DFT results

Crystal, Space group, System, Theory, Result
MoTeO6, R-3, -, "a learned potential, harmonic, on a structure that the potential relaxed and DFT didn't", "lowest optical phonon at Γ (negative if imaginary) by a learned potential 123 cm⁻¹; highest phonon at Γ without the LO shift by a learned potential 954 cm⁻¹; lowest phonon among the waves that double the cell (negative if imaginary) by a learned potential 54 cm⁻¹; most imaginary phonon (negative, or 0 if there is none) by a learned potential 0 cm⁻¹; top of the phonon spectrum by a learned potential 964 cm⁻¹; mean phonon frequency by a learned potential 408 cm⁻¹"
LiCu2NbSe4, P-42m, temperature: 300, "Boltzmann equation in PET-MAD, on a structure that the potential relaxed and DFT didn't", share of the lattice thermal conductivity that is tunnelling between modes at 300 K by the Boltzmann equation in a learned potential 1.06 %; share of the heat-carrying phonons' scattering that is by four-phonon collisions at 300 K by the Boltzmann equation in a learned potential 21.3 %; free path beyond which half of the heat is carried at 300 K by the Boltzmann equation in a learned potential 83.4 nm; lattice thermal conductivity along a at 300 K by the Boltzmann equation in a learned potential 7.10 W/(m K); lattice thermal conductivity along b at 300 K by the Boltzmann equation in a learned potential 7.10 W/(m K); lattice thermal conductivity along c at 300 K by the Boltzmann equation in a learned potential 3.45 W/(m K)